Simulation summary

| Crystal | Case | Theory | Remark | Initial-state chemical shift of the Zn 1s binding energy from its mean in the defect-free film [eV] | Initial-state ΔBE(Zn 1s) vs. the same atom without the defect [eV] |
|---|---|---|---|---|---|
| reduced-density amorphous InGaZnO4 (ρ = 4.75 g cm⁻³) | Zn atom (neighbours O at 1.89, 1.93 and 2.01 Å; H at 1.72 Å; nearest metal Ga at 2.90 Å; 1.72 Å from the defect) at interstitial H (charge -1; as H on metal; nearest metals Zn at 1.7 Å, In at 2.2 Å, In at 2.2 Å, Ga at 2.9 Å and In at 3.3 Å) | r2SCAN | not checked against measurements; a learned potential made the glass; usually not the lowest form at this charge; includes a lasting rearrangement of the glass; without the cell's charged background, about 0.2 eV higher per unit of positive charge; with the core hole its sign may differ | -0.20 | -0.38 |